Q: What does rev-vdW-DF2 give for an antiparallel bilayer of PtS2 on HfS2 in AbC BaC stacking (sites lettered from the bottom, anions in capitals, strained to a common lattice) (remark: not checked against measurements)?
A: The electrostatic potential jump from the vacuum below to the vacuum above is -201.6 mV, the interlayer shear phonon frequency with the layers treated as rigid is 14.4 cm^-1 and the wavenumber of the rigid-layer breathing mode is 29.3 cm^-1.

Q: What does r²SCAN+rVV10 give for Ru(EtCp)2 adsorbed on bare RuAl(110) (coverage 1.00 per nm², intact) (remark: partly dissociated, with a bond stretched by over 18%; at best metastable, as a reacted form is lower in r2SCAN+rVV10)?
A: The surface deformation energy is 0.84 eV, the ΔE_def of the adsorbate is 5.40 eV, the interaction energy of the strained adsorbate and surface in the distortion/interaction analysis is -8.05 eV and the ΔEc,nl on adsorption (nonlocal dispersion term) is -1.28 eV.

Task: estimate the RPBE result for Cl substituting for Sc at the coincidence interface of Al3Sc(111) with Ti-terminated TiN(111) (one solute atom per 0.87 nm², matched at 1:4 surface cells, rotated by 0°, TiN strained by -3.4% and -3.4%) (remark: the same calculation in r2SCAN missed its lab check; an idealized interface, with no sites tried inside the TiN; the conductor would break within itself first).
Answer: effect of solute on work of separation, per solute atom, Rice-Wang (positive = cohesion-enhancing, negative = embrittling), Al3Sc-side fracture surface carrying the solute -1.13 eV

Q: What does r2SCAN give for an O atom (of a hydroxyl; neighbours In at 2.18 Å (which has 5 O), In at 2.20 Å (5 O), Zn at 2.45 Å (4 O); H at 0.990 Å; 0.99 Å from the defect) at an O vacancy holding two H (charge +2; as one H on metal and a hydroxyl; the missing O was bonded to 2 In and 2 Ga; nearest metals Ga at 1.8 Å, In at 2.0 Å, Ga at 2.4 Å, In at 2.6 Å and In at 3.7 Å) in amorphous InGaZnO4 cooled from the melt at 270 K/ps (remark: not checked against measurements; a learned potential made the glass; without the cell's charged background, about 0.2 eV higher per unit of positive charge; with the core hole its sign may differ)?
A: The initial-state O 1s core-level binding energy shift relative to the O average in the defect-free film is 0.98 eV and the O 1s binding energy shift in the initial-state approximation, relative to the same atom without the defect is 1.49 eV.

Task: estimate the r2SCAN result for one additional Cl atom incorporated in an amorphous Ti37Al27C36 matrix (in one cell, at the highest saddle of the easiest endless path, with nearby atoms Al 2.35, Al 2.44, Ti 2.46, Ti 2.47, Ti 2.86 Å away) (remark: a learned potential made the glass).
Answer: net Bader charge of the chlorine atom -1.13 e, estimated chlorine partial volume v_Cl 19.9 Å3 and greatest distance moved by a host atom (one of the aluminum atoms) 1.38 angstrom

Q: What does HSE06 give for a nitrogen substitutional on oxygen adjacent to a fluorine substitutional on oxygen in HfZrO4 (#7) (an ordered alloy, in its lowest form at each charge) (remark: the supercell may bias an open shell's anisotropy; not checked against measurements)?
A: The lowest principal elastic dipole moment at charge -1 and EF = Ev (positive sign: defect expands the lattice) is 0.6 eV, the middle eigenvalue of the elastic dipole tensor, charge state -1, EF at the valence band maximum (positive for lattice expansion) is 7.3 eV and the maximum eigenvalue of the elastic dipole tensor Pij for q = -1 and EF = E_VBM (positive = expansive) is 12.9 eV.

Q: What does r²SCAN+rVV10 give for Hf(OEt)4 adsorbed on amorphous SiO2 with 4.1 Si-CH3 per nm² (coverage 0.34 per nm², intact) (remark: one small patch, and a learned potential made the glass)?
A: The shortest bond from adsorbate Hf to surface O is 2.65 angstrom and the largest Hf-O bond length change upon adsorption is 0.037 angstrom.

Q: What does r²SCAN+rVV10 give for an indium substitutional on arsenic in α-As2Se3 (on the 4e site with 3 Se neighbours at a mean 2.42 Å)?
A: The number of unpaired electrons in the 0 charge state is 0.0.

Q: What does transition-state theory on HSE06-D3(BJ)//r²SCAN+rVV10 with a ωB97M-V cluster correction give for the etch step (*Si)(*SiH)2SiF + HCl(g) → (*SiH)2SiClF + *SiH (HCl breaking the Si-Si back bond) on Si(110), with one H on each top Si atom (1.25 nm² cell) (remark: r2SCAN+rVV10 missed its lab check on barriers)?
A: The log10 reaction rate (s⁻¹ per free site, from gas, 1 Torr, 25 °C) is -32.0, the log10 reaction rate (s⁻¹ per free site, from gas, 1 Torr, 250 °C) is -17.0, the log10 reaction rate (s⁻¹ per free site, from gas, 1 Torr, 600 °C) is -8.9, the log₁₀[k(25 °C)/s⁻¹] for reaction from the adsorbed complex is -26.3 and the log₁₀[k(250 °C)/s⁻¹] for reaction from the adsorbed complex is -10.0.

Q: What does PBEsol ΔSCF on r²SCAN+rVV10 geometries give for a Si atom (bonded to 3 Cl, and to N of the surface) of intact adsorbed Si2Cl6 on bare (100) face of TiN (coverage 0.86 per nm²) (remark: its lab check passed, but had no case like this; partly dissociated, with a bond stretched by over 18%)?
A: The Si 2p3/2 BE (vs. EF, one-point calibration to experiment) is 100.91 eV.

Q: What does r²SCAN-D4//ωB97X-D3(BJ) give for the gas-phase bond fission of TiOCl yielding TiO + Cl (remark: not checked against measurements)?
A: The bond dissociation energy (BDE) at 0 K is 4.56 eV.

Q: What does r2SCAN give for a freestanding 2.41 nm (100) film of CoSi (#198) (44 atomic layers, both faces Co/Si-terminated and cut 0.87 Å above the next Co/Si layer, 300 K, current along the more conductive in-plane <100> axis) (remark: not checked against measurements; magnetic here, unlike the bulk, perhaps spuriously; functionals differ widely on its moments)?
A: The width-normalized ballistic conductance at ΔEF = -0.2 eV is 7.22 G₀/nm, the width-normalized ballistic conductance at ΔEF = -0.1 eV is 4.20 G₀/nm, the width-normalized ballistic conductance at ΔEF = +0.1 eV is 5.86 G₀/nm and the width-normalized ballistic conductance at ΔEF = +0.2 eV is 5.90 G₀/nm.

Task: estimate the B3LYP-D4/C-PCM result for the sixth intermediate in the aqueous cleavage of the Si-N bond of Si(NH2)3-NH2 (a cluster model of silicon nitride) by HF with H3O⁺ (3 further explicit waters, etchant at 1 mol/L, its parts already together, associative path; at this point: adduct).
Answer: interatomic distance r(Si-N) for the bond to the departing group 1.951 angstrom

Task: estimate the r²SCAN+rVV10 result for Si0.5Ge0.5(100), with OH on each dimer's Si and H on its Ge, on alternate sides of the row, after replacing 1.6 OH per nm² by Cl (1.23 nm² cell) (remark: one random arrangement of the alloy; this method missed its lab check on level shifts).
Answer: ΔE_vac vs. the unmodified surface (referenced to the potential deep in the slab) 0.41 eV

Q: What does r²SCAN+rVV10//rev-vdW-DF2 give for the N(CH3)3/Rh(111) adsorption system (remark: the same calculation in rev-vdW-DF2 missed its lab check on binding energies; the slab's lower magnetic state isn't used)?
A: The Gibbs free energy change on adsorption (harmonic) at 200 °C and 10 Pa is -0.31 eV, the Gibbs free energy change on adsorption (harmonic) at 300 °C and 10 Pa is -0.05 eV and the Gibbs free energy change on adsorption (harmonic) at 400 °C and 10 Pa is 0.20 eV.

Task: estimate the transition-state theory on r²SCAN+rVV10 result for the reaction Hf(NEtMe)4 → HfC12H32N4(H)* (in which the surface's O-H bond parts, with what it took from the surface in brackets; Hf(NEtMe)4 = tetrakis(ethylmethylamido)hafnium) at a full inhibitor layer of acetic acid (bound by AcOH + OH* → C2H3O2* + H2O; 6.7 per nm²), less one molecule per cell, on amorphous HfO2 surface bearing 6.7 OH groups per nm² (1.19 nm² cell, gas at 10 Pa) (remark: not checked against measurements; one patch of a glass that a learned potential made; with estimated vibrations).
Answer: log10 kr (reverse reaction, kr in s⁻¹) at 250 °C -1.1

Q: What does RPBE + dilute-defect thermodynamics with r²SCAN vibrations give for interstitial Zr in ZrAl (Cmcm) (in an open site, not as a dumbbell, lowest such form found) (remark: not checked against measurements)?
A: The base-10 logarithm of the equilibrium number of defects per lattice site at 400 °C in the stoichiometric compound is -25.9, the log10 ceq (per lattice site) at 400 °C, Al-rich by 0.2 at.% is -29.0 and the log10 ceq (per lattice site) at 400 °C, Zr-rich by 0.2 at.% is -22.9.

Task: estimate the PBE0-D3(BJ)//ωB97X-D3(BJ) result for gaseous Ta(NEtMe)2 (name: bis(ethylmethylamido)tantalum) (remark: not checked against measurements).
Answer: vertical IP 5.52 eV

Q: What does transition-state theory on r²SCAN+rVV10 give for the reaction RuO4 → RuO3* + O* at a full inhibitor layer of isopropanol (bound by iPrOH → C3H7O* + ½ H2; 3.8 per nm²) on clean Ru(0001) surface (1.57 nm² cell, gas at 10 Pa) (remark: not checked against measurements; an upper limit; the inhibitors move aside, over an unknown barrier; with estimated vibrations)?
A: The lg of the reactive collision probability at the surface at 250 °C is 0.0.

Task: estimate the HISS result for interstitial H near the interface of ZrO2/SiO2 on Si(001) (1.0 Å into the Si from interface 1, the upper (001) face of Si against SiO2, bonded to 2 Si at charge +1, bonded to 1 Zr at charge -1) (remark: one site in one model; shallow levels aren't counted; its depth differs with its charge).
Answer: stable charge state at the Si VBM 1 e and charge state of lowest formation energy at the Si conduction band minimum -1 e

Q: What does harmonic transition-state theory on r²SCAN+rVV10//rev-vdW-DF2 give for the reaction BBr3* → BBr2* + Br* on Mo(111) (remark: the same calculation in rev-vdW-DF2 missed its lab check on barriers; a reactant or product has no intact minimum)?
A: The log10 k_fwd (s⁻¹) at 200 °C is 12.5, the log10 k_fwd (s⁻¹) at 300 °C is 12.5, the log10 k_fwd (s⁻¹) at 400 °C is 12.5 and the log10 of the reactive sticking coefficient at 300 °C is 0.0.

Task: estimate the r2SCAN result for an O atom (bonded to 1 In and 2 Zn at 1.87 to 2.01 Å) in amorphous oxide of In and Zn in the atomic ratio 1:3 (defect-free, quenched sample 1) (remark: such values missed their lab check; a learned potential made the glass).
Answer: electric quadrupole coupling constant C_Q of the O-17 nucleus 5.16 MHz and η (EFG) 0.59

Task: estimate the PBEsol result for SrTiO3 (perovskite, 8 f.u. cell, 4 Ca in place of Sr) (one quasi-random cell, (110) film clamped to the lattice of SrRuO3, space group P1, pseudocubic axes a ≤ b, single domain at 0 K and fixed strain) (remark: the same calculation in r2SCAN+rVV10 missed its lab check; the perovskite cell's tilts and polarity may come from its cation order; functionals give different space groups; for one orientation of the dopants; the cell is polar, so this may be a frozen ferroelectric's response; r2SCAN+rVV10 missed a lab check of how strain shifts anatase's soft mode; omits the quantum motion that keeps real SrTiO3 non-polar).
Answer: out-of-plane induced polarization at 1 MV/cm (softer sense) 14.51 μC/cm² and stored energy density U (E = 1 MV/cm, out of plane, softer polarity) 6.57 J/cm³

Task: estimate the LC-ωPBE-D3(BJ)/SMD//B3LYP-D4 result for the aqueous-phase hydrolysis of the Hf-O linkage by water in the Hf(OH)2F-OHf(OH)3 cluster representing HfO2 (3 further explicit waters, in pure water, hydrolysis) (remark: this method missed its lab check; the metal has fewer neighbors than in many solids, so may react far more easily than its film; the metal may hold too few waters; ωB97M-V's barriers on metals are below measured ones; forms with a further bridge, which can be much lower, were left out).
Answer: Gibbs free energy barrier at 25 °C (largest rise from the reactants or any preceding minimum) 58.2 kJ/mol and per-bond log10 TST rate (rate in s⁻¹) in water alone at T = 25 °C 2.6